Simulation summary

DD-PBE0 on HSE06 geometries gives Sn on Si's site next to a vacancy of Si in diamond cubic Si (Fd-3m) (charge 0, spin 1, about D3d symmetry) (remark: the ground state is unsure) a combined contribution of all silicon atoms to the net spin magnetisation of 2.00 electrons and a combined contribution of all tin atoms to the net spin magnetisation of 0.00 electrons.